With r2SCAN, we obtain for a pair of substitutional aluminum (replacing molybdenum) and interstitial hydrogen atoms in Mo (Im-3m, cubic) (2.83 Å pair in a 108-site cell, 2 host atoms common to both first shells, H–Mo coordination number 4) a shortest H-Mo distance of 1.83 Å.